First-principles data

compound	system	theory	EA [eV]
antimony(III) telluride	2D sheet, ε = +1.6% along the shortest lattice translation, zero transverse strain	HSE06@PBE	4.30